DFT results

We ran r²SCAN on N at the Σ11 (332) symmetric tilt grain boundary about [1-10] in bcc Mo (solute concentration at the boundary of 1 atom/0.93 nm²) (remark: not checked against measurements) and found that its bulk-to-free-surface segregation energy of an interstitial solute in Mo, solute left as cleaved (negative ⇒ segregation favoured) is -2.15 eV.